Simulation summary

Crystal & Space group & System & Method & Remark & Result \\
\hline
Mg3CdTe4 & P-43m & interstitial Ag, an ordered alloy & r2SCAN+rVV10 with HSE06 band edges & a lower state may be missing & highest stable charge 1 e \\
beta-Si3N4 & P63/m & Ti on Si's site next to interstitial H, net spin 1 μB at charge 0 and 0 μB at charge -1, in a metastable form at charge 0 & r2SCAN & a lower electronic state was found; such values missed their lab check & relaxation energy (charge -1, from the geometry of charge 0) 4.01 eV \\
zincblende GaAs & - & point defect Rh(Ga), overall spin moment 0 μB when the defect charge is +2, 1 μB when it is +1 & HISS & one charge would lose its carrier to a band; this method missed its lab check & transition level above valence band (+2/+1) -0.02 eV; transition level below conduction band (+2/+1) 1.74 eV \\
reaction of the OH⁻ anion with In(OH)2(H2O)–AsH2 (model compound for InAs) that cleaves the In–As linkage in water & - & reactants plus 6 explicit H2O, etchant conc. 1 M, hydrolysis route & ωB97M-V/C-PCM//B3LYP-D4 & this method missed its lab check; includes the metal's uptake of water; the metal may hold too few waters & Gibbs energy of the reactant complex relative to the separated reactants (25 °C) -63.7 kJ/mol; Gibbs energy of the first transition state relative to the separated reactants (In-As breaks, 25 °C) 31.6 kJ/mol; Gibbs energy of the intermediate relative to the separated reactants (with the bond broken and no new group other than water on the metal, 25 °C) 22.2 kJ/mol; Gibbs energy of the second transition state relative to the separated reactants (H transfer, 25 °C) 32.7 kJ/mol; Gibbs energy of the product complex relative to the separated reactants (25 °C) -1.4 kJ/mol \\
SiH2(NHtBu)2 adsorbed on bare β-Ga2O3(010) & - & associative (non-dissociative) adsorption at 0.49 nm⁻² & RPBE-D3//r2SCAN+rVV10 & not checked against measurements; the surface is metastable, as it has a lower form; at best metastable, as a reacted form is lower in r2SCAN+rVV10; a bond of the surface opens & adsorption energy (negative if bound) -2.99 eV \\
5-layer stack of BN in Ab Bc Ca Ab Ba stacking & - & stacking notation starts at the bottom, capitals mark anions & optB86b-vdW & not checked against measurements; this method probably binds layers somewhat too strongly & interlayer binding energy (per interface) 25.47 meV/Å² \\
Ru & P63/mmc & substitutional Ti-S pair (both on Ru sites), supercell size: 96 sites & PBEsol on rescaled r2SCAN geometries & the same calculation in r2SCAN missed its lab check on indium's pairs in Cu and Ag & binding energy (of the most stable configuration found, positive if they attract) 0.328 eV \\
WSSe/WSSe bilayer whose lower layer has its S side up and upper layer its S side down (Se-W-S then S-W-Se from the bottom), sliding from AbA BcB to AbA CaC & - & under a normal load of 1 GPa, stacking sequence read from the bottom, uppercase = anion & r2SCAN+rVV10 & not checked against measurements & lattice constant (fixed at the lone layer's) 3.237 Å; magnitude of the electrostatic potential step across a lone WSSe layer on this lattice 0.716 V; change in the electrostatic potential step (vacuum above minus below) 161.1 mV; switchable 2D polarization (half the magnitude of the change in the vertical dipole per area) 0.713 pC/m; sliding barrier 21.07 meV per unit cell; sliding barrier per area 2.323 meV/Å² \\
a-In-Zn-O (cation ratio In:Zn = 1:2) & - & O atom (neighbours Zn at 1.94 Å (which has 4 O), Zn at 1.95 Å (4 O), Zn at 2.06 Å (4 O), In at 2.07 Å (5 O)), pristine structure from quench run 6, 1 eV line broadening, absolute energy scale set by the measured peak of ZnO & r2SCAN with half a core hole & not checked against measurements; a learned potential made the glass & peak cross-section of the O K-edge absorption (1st of 2 peaks) 1.17 Mb; peak cross-section of the O K-edge absorption (2nd of 2 peaks) 0.59 Mb \\
cuprite (Cu2O) & - & Cl(O)–H(i) center, charge state -2 & r2SCAN & such values missed their lab check, which had only other elements & initial-state Cu 2p binding-energy shift from the perfect crystal (mean over 2 atoms 4.2 Å from the defect's centre) -1.33 eV; initial-state Cu 2p binding-energy shift from the perfect crystal (mean over 2 atoms 4.4 Å from the defect's centre) -0.83 eV; initial-state Cu 2p binding-energy shift from the perfect crystal (mean over 2 atoms 4.5 Å from the defect's centre) -1.33 eV \\
pristine Mo(110) & - & C atom (bonded to 3 C and O) of intact adsorbed tBuOH, surface coverage 0.89 nm⁻² & r2SCAN on r2SCAN+rVV10 geometries & - & Bader charge of C (ground state) 0.37 e; Bader charge of C (with the core hole, counting its charge) -0.66 e; adsorbate's gain of Bader electrons with the core hole (which overstates the charge transfer) 0.56 \\
NiSi2 & Fm-3m & interstitial N, under 1 bar of N2, if no compound forms & RPBE on rescaled r2SCAN geometries & not checked against measurements & log10 of the solubility in N atoms per host atom (100 °C) -28.4; log10 of the solubility in N atoms per host atom (400 °C) -17.3; log10 of the solubility in N atoms per host atom (800 °C) -12.2 \\